According to r²SCAN+rVV10, a neutral native Mo interstitial in MoWS3Te [R3m] (24-site supercell, all Δμ = 0 relative to the elemental phases) has an E_f of 3.4 eV.

At the DFT-HSE06 level, a Be substitutional on Mg in B8 MgTe (with 12.5% beryllium) shows a calculated widest band gap in the vicinity of the Fermi level of 1.678 eV and a calculated gap between the highest occupied and lowest unoccupied levels of 1.678 eV. Measurements on undoped MgTe (phase not stated) find a band gap of 3.49 eV.

According to DFT-PBEsol, Rh substituting for Co in TiCo4Pt [F-43m] (1 in 16) has a DOS within ~0.4 eV of EF of 1.296 states/eV per atom, a spin polarization P close to the Fermi level of -57.61 %, a total spin magnetic moment of the cell of 21.35 μ_B and a largest single-site spin moment (m_max) of 1.521 μ_B.

At the DFT-HSE06 level, a Cd substitutional on Ga in GaMg2Ba2 [P-1] (1 out of 6) shows a DOS within ~0.4 eV of EF of 0.580 states/eV per atom.

At the DFT-r2SCAN level, a GaAuCr4C2(11-20) slab [P-6m2] (t_film = 7.1 Å) (remark: doubtful) shows a DOS within ~0.2 eV of EF of 0.472 states/eV per atom, a spin polarization P close to the Fermi level of 53.80 % and a largest single-site spin moment (m_max) of 2.832 μ_B.

At the DFT-PBEsol level, a Pt4Co(10-11) slab [R-3m] (t_film = 4.7 Å) shows a surface energy per unit area of 2.1 J/m².

At the DFT-r2SCAN level, a neutral Ni-on-Fe antisite (next to 4 Ni, 4 Pd and 4 Pt) in Ni3PdPt2Fe2 [P4mm] (periodic cell with 32 atoms) shows a DOS within ~0.4 eV of EF of 0.702 states/eV per atom, a spin polarization P close to the Fermi level of -54.72 %, a total spin magnetic moment of the cell of 36.99 μ_B and a largest single-site spin moment (m_max) of 3.453 μ_B.

At the DFT-r2SCAN level, NiPd3 [P4/mmm] shows an a-axis lattice constant of 2.748 angstrom and a c of 7.386 angstrom.

According to rev-vdW-DF2, a (100) film of LaRhSb2 (about 13 Å thick (on the ordered crystal's own axes), with Lu for the outermost La) has an E_vac − EF of 4.3 eV.

According to PET-OMat-S (machine-learned potential), Al8RhCuNi4 [Cmmm] has a bulk elastic modulus of 108 GPa.

At the DFT-r2SCAN level, the (11-20) surface of CuO2Br [R-3m] (7.9 Å film) shows a DOS within ~0.2 eV of EF of 0.552 states/eV per atom, a spin polarization P close to the Fermi level of -12.96 % and a largest single-site spin moment (m_max) of 0.665 μ_B.

According to SOGGA, wolframite-type TaGaO4 (remark: doubtful: it includes the strain energy of another functional's geometry) has a formation energy per atom of -2.5 eV atom⁻¹.